Calculated properties

Calculations on S on C's site next to a vacancy of C in 4H-SiC [P63mc] (4H polytype, charge +1, spin 1/2, on the hexagonal site of C and the quasi-cubic site of C, about Cs symmetry, nucleus: Si with 4 C at 1.87 to 1.90 Å, 3.07 Å from the atom with the most spin, mean of 2 alike) with PBEsol on HSE06 geometries (remark: rough, as it's sensitive to the k-mesh; the isotropic part lacks core polarization) yield an isotropic ²⁹Si hyperfine coupling a of -6.59 MHz and an axial ²⁹Si hyperfine coupling b (A∥ = a + 2b) of -2.51 MHz.